Simulation summary

## RuO4 adsorbed on dehydrated a-SiO2 with strained, exposed Si sites and a free OH density of 1.4 nm⁻², associative (non-dissociative) adsorption at 0.69 nm⁻²
r²SCAN+rVV10 results
remark: one small patch, and a learned potential made the glass; the surface is metastable, as it has a lower form
adsorption-induced deformation energy of the surface: 1.31 eV
molecular deformation energy on adsorption: 0.71 eV
adsorbate-surface interaction energy relative to the deformed fragments: -2.93 eV
non-local dispersion part of the adsorption energy: -0.32 eV
zero-point energy change upon adsorption (ΔZPE): 0.05 eV
highest adsorbate harmonic frequency: 986 cm⁻¹

## elementary step SiCl3OC(CH3)(CHC(CH3)(O))* → SiCl2OC(CH3)(CHC(CH3)(O))* + Cl* over the Ni/Si-terminated NiSi(111) slab
RPBE//rev-vdW-DF2 results
remark: not checked against measurements; a lower, chelated state may have been missed; the surface itself rearranges
ΔE of reaction with adsorbates at infinite separation: -1.13 eV

## Gd-doped polar orthorhombic HfO2 (Pca2₁) with Gd on 6.25% of cation sites and charge-compensating vacancies on 1.56% of O sites, ε_biax = -2%, (001) film, one Hf30Gd2O63 SQS, monodomain, axes: 1 long, 3 along P (P = 0 in fluorite)
DFT (LDA) results
remark: not checked against measurements
stiffness matrix element C11: 456 GPa
stiffness matrix element C22: 400 GPa
stiffness matrix element C33: 421 GPa
stiffness matrix element C23: 152 GPa
stiffness matrix element C13: 157 GPa
stiffness matrix element C12: 208 GPa

## amorphous Si3N4 with 4.3 F and 4.3 NH per nm², etch step (*N)3SiF + CHF3(g) → (*N)2SiF2 + *N(CHF2) (CHF3 breaking the Si-N back bond), at the Si that starts bonded to F at 1.58, N at 1.73, N at 1.77 and N at 1.80 Å, whose 1.73 Å bond breaks, 1.16 nm² cell
rev-vdW-DF2//r²SCAN+rVV10 results
remark: r2SCAN+rVV10 missed its lab check on barriers; a lower path may exist; its edge-sharing tetrahedra may be unusually reactive; one patch of a glass that a learned potential made; one site of one small amorphous model; the surface is metastable, as it has a lower form
barrier height ΔE‡ above the adsorbed pre-reaction complex: 2.93 eV
energy of the transition state with respect to the infinitely separated reactants: 2.65 eV
reverse barrier: 1.94 eV
overall E_a (max. rise from any state to a later state): 2.93 eV

## O_i in amorphous InGaZnO4 generated with a cooling rate of 270 K/ps, at a site where it rests at charge 0 as a peroxide ion, with O bonded to Ga at 2.05 Å, and O bonded to Zn at 1.98 Å, In at 2.28 Å, In at 2.29 Å, Fermi level at the conduction band minimum, against ½O2
DD-PBE0 results
remark: a learned potential made the glass; not checked against measurements, and a related check on crystals missed; one site in one model; includes a lasting rearrangement of the glass
charged-state formation energy (q = -2): -1.92 eV

## bare TiN(100), tricarbonyl(trimethylenemethane)ruthenium adsorbed on a full inhibitor layer of trichloro(propyl)silane (bound by Si(nPr)Cl3 → SiC3H7Cl2* + Cl*; 1.7 per nm²), 1.78 nm² cell, gas at 10 Pa
transition-state theory on optB88-vdW//r²SCAN+rVV10 results
remark: not checked against measurements; with estimated vibrations
log10 θ_mol,eq (fractional, non-reactive) at 250 °C: -3.6

## [WO2(C2H5O2)(OH)(H2O)] dissolved in water, octahedral, singlet, ligand bound by 1 alcohol O and 1 alcohol OH, protonated at coordinated alcohol O; ligand, in any protonation state: ethylene glycol
ωB97M-V/SMD//B3LYP-D4 with 12 explicit outer waters results
sum of IAO charges on the outer-shell water molecules: 0.17 e

## Li + Fe system (two neutral atoms in free space), lowest-lying state found, measured from the free-atom dissociation limit
scalar-relativistic MP2 results
remark: not checked against measurements
interatomic potential at 0.07 Å: 9736.9 eV
interatomic potential at 0.1 Å: 5731.9 eV
interatomic potential at 0.125 Å: 4025.8 eV
interatomic potential at 0.15 Å: 2967.7 eV
interatomic potential at 0.2 Å: 1744.0 eV
interatomic potential at 0.25 Å: 1085.2 eV

## O3 adsorbed on bare GaN(10-10), coverage 1.01 per nm², reacted: split into O2 (on Ga) and O (on N), 1 O-O bond opened
HSE06-D3//r²SCAN+rVV10 results
remark: not checked against measurements; other products may be lower
adsorption energy with surface reaction, referenced to the gas-phase molecule (exothermic negative): -3.17 eV

## CH3C(CH)CH3* on W(110)
rev-vdW-DF2 results
shortest C-W distance (adsorbate C, surface W): 2.17 Å
shortest H-W distance (adsorbate H, surface W): 2.02 Å
intramolecular C–H bond length of the adsorbed species: 1.17 Å
longest C-C bond length in the adsorbate: 1.52 Å

## Ge (germanium), divacancy (V2) (V_{Ge}–V_{Ge}), at the measured lattice, charge -1, spin 1/2, about Cs symmetry, nucleus: Ge with 3 Ge at 2.48 to 2.50 Å, 3.42 Å from the atom with the most spin
r²SCAN on HSE06 geometries results
remark: this charge is never the stable one; may be spin-contaminated; the isotropic part lacks core polarization
a_iso(⁷³Ge): -36.9 MHz
uniaxial part (A∥ − A_iso)/2 of the Ge-73 hyperfine tensor: -1.69 MHz

## zinc-blende GaAs (space group F-43m), P on Ga's site, net spin 1 μB at charge +1 and 0 μB at charge 0, in a metastable form at charge 0
HISS results
remark: the same atoms are lower as another defect; such barriers missed their lab check, and real ones can be far lower
nonradiative electron capture barrier in the Marcus approximation, charge state +1 before capture: 0.20 eV
hole capture barrier from Marcus theory (initial charge state 0): 1.95 eV